Simulation summary

Compound; Symmetry; Functional; Result
CoPtSe4; C2/m; r²SCAN+rVV10; "number of 3d electrons per cobalt atom in filled states 7.7; cobalt 3d band centre (filled states only, Fermi level at zero) -1.60 eV; number of 5d electrons per platinum atom in filled states 8.4; platinum 5d band centre (filled states only, Fermi level at zero) -4.02 eV; number of 4p electrons per selenium atom in filled states 4.3; selenium 4p band centre (filled states only, Fermi level at zero) -3.48 eV"
Sb2Tl7; Im-3m; r²SCAN+rVV10; "number of 5p electrons per antimony atom in filled states 3.3; antimony 5p band centre (filled states only, Fermi level at zero) -2.29 eV"
C13H13BrN2O2; P2_1; r²SCAN+rVV10; "number of 2p electrons per nitrogen atom in filled states 3.7; N 2p-band center vs. VBM (occupied states) -3.67 eV; number of 4p electrons per bromine atom in filled states 5.0; Br 4p-band center vs. VBM (occupied states) -2.75 eV"
CoIn3Sc8; P6_3mc; r2SCAN meta-GGA; "number of 3d electrons per scandium atom in filled states 1.8; scandium 3d band centre (filled states only, Fermi level at zero) -1.33 eV; number of 3d electrons per cobalt atom in filled states 7.9; cobalt 3d band centre (filled states only, Fermi level at zero) -1.81 eV; number of 5s electrons per indium atom in filled states 1.3; indium 5s band centre (filled states only, Fermi level at zero) -5.94 eV"